zinc-blende CdS in F-43m, (110) facet, 16.8 Å thick; DFT-PBE; average nearest-neighbor distance ⟨dNN⟩ 2.526 Å; film thickness (nucleus to nucleus) 14.95 Å; minimum atomic pair distance r_min 2.478 Å
Na3ScCl6 in P21/c, (010) surface, 10.8 Å film; DFT-PBE; average nearest-neighbor distance ⟨dNN⟩ 2.549 Å; film thickness (nucleus to nucleus) 9.926 Å; minimum atomic pair distance r_min 2.382 Å
Fe3Ni2 in C2/m, (100) facet, 5.8 Å thick; DFT-PBE; average nearest-neighbor distance ⟨dNN⟩ 2.368 Å; film thickness (nucleus to nucleus) 4.400 Å; minimum atomic pair distance r_min 2.315 Å
Cd2AsCl in R3m, (11-20) facet, 8.8 Å thick; DFT-PBEsol; average nearest-neighbor distance ⟨dNN⟩ 2.545 Å; film thickness (nucleus to nucleus) 7.755 Å; minimum atomic pair distance r_min 2.505 Å
3R graphite (C), isolated sheet, 2-layer; rev-vdW-DF2; average nearest-neighbor distance ⟨dNN⟩ 1.423 Å; thickness between the outermost atoms 3.344 Å; average interlayer distance d 3.344 Å
TaNb3N4 in P-6m2, (11-20) surface, 7.4 Å film; DFT-PBE; average nearest-neighbor distance ⟨dNN⟩ 2.102 Å; film thickness (nucleus to nucleus) 5.943 Å; minimum atomic pair distance r_min 2.005 Å
PbSnBr6 in R3, isolated sheet, 2-layer; PBE+D3(BJ); average nearest-neighbor distance ⟨dNN⟩ 2.695 Å; thickness between the outermost atoms 9.195 Å; average interlayer distance d 6.049 Å
Cr2VTe4 in C2/m, (001) facet, 18.4 Å thick; DFT-PBE; average nearest-neighbor distance ⟨dNN⟩ 2.696 Å; film thickness (nucleus to nucleus) 17.59 Å; minimum atomic pair distance r_min 2.573 Å